Q: What does r²SCAN+rVV10 give for bis(acetylacetonato)dicarbonylruthenium adsorbed on a full inhibitor layer of bis(dimethylamino)dimethylsilane (bound by SiMe2(NMe2)2 + H* → SiC4H12N* + C2H7N; 0.7 per nm²) on methyl-functionalized amorphous SiO<sub>2</sub> (model of SiOCH) with 2.8 Si-CH<sub>3</sub>/nm² and 1.4 OH/nm² (in-plane cell area 1.45 nm²) (remark: one patch of a glass that a learned potential made; the slab may have a lower form)?
A: The nearest-neighbour distance from the molecule's H to surface Si is 3.06 Å, the z(Ru, precursor) − z(top heavy atom, undisturbed layer) is 0.8 Å and the net charge of the adsorbed molecule by Bader charge analysis is -0.01 e.